Calculated properties

Q: What does r²SCAN give for GdCo3Ni2 intermetallic (space group P6/mmm, No. 191)?
A: The formation energy is -0.13 eV/atom.

Q: What does PBE give for cesium copper hafnium selenide (CsCuHfSe3) (space group Cmcm, No. 63)?
A: The formation energy is -1.12 eV/atom.

Q: What does r2SCAN+rVV10 give for rubidium mercury bromide (RbHg2Br5) (space group I4/mcm, No. 140) (treated as non-magnetic)?
A: The formation energy is -0.87 eV/atom.

Q: What does PBE give for VAu3 intermetallic (space group Pm-3m, No. 221)?
A: The formation energy is 0.08 eV/atom.

Q: What does r2SCAN+rVV10 give for K2MgCr2O8·2H2O (space group P-1, No. 2)?
A: The formation energy is -1.90 eV/atom.

Task: estimate the r²SCAN result for LuSn2NbO6 (space group R-3).
Answer: formation energy -2.40 eV/atom

Q: What does r2SCAN+rVV10 give for VKOF3 (space group Amm2, No. 38)?
A: The formation energy is -3.08 eV/atom.

Q: What does r²SCAN give for TiPbGeO5 (space group Aem2, No. 39)?
A: The formation energy is -2.17 eV/atom.

Task: estimate the r2SCAN+rVV10 result for MoHg2P2S2 (space group P-3m1).
Answer: formation energy -0.40 eV/atom

Q: What does PBE give for NbFe3Co4 intermetallic (space group Im-3m, No. 229)?
A: The formation energy is 0.01 eV/atom.

Task: estimate the r2SCAN+rVV10 result for Pt3PbP (space group P4/nmm).
Answer: formation energy -0.34 eV/atom

Task: estimate the r²SCAN result for iron hydride (Fe2H) (space group P-4m2, No. 115).
Answer: formation energy 0.06 eV/atom

Task: estimate the r²SCAN result for RhTl2 intermetallic (space group I4/mcm, No. 140).
Answer: formation energy -0.02 eV/atom

Q: What does r2SCAN+rVV10 give for PbIr2Se4 (space group C2/m)?
A: The formation energy is -0.35 eV/atom.

Q: What does r²SCAN give for TeO2 (space group Ia-3, No. 206)?
A: The formation energy is -0.99 eV/atom.
In the lab, TeO2 (P41212) shows a formation enthalpy of -77.1 kcal/mol (298 K).

Q: What does PBE give for MgIr intermetallic (space group Pm-3m, No. 221)?
A: The formation energy is -0.24 eV/atom.